Simulation summary

PET-OMAD-S (machine-learned potential) run on (0 1 0)-oriented YSc2AlN4 surface in No. 12, 8.0 Å thick film finished: surface formation energy = 2.29 J m⁻²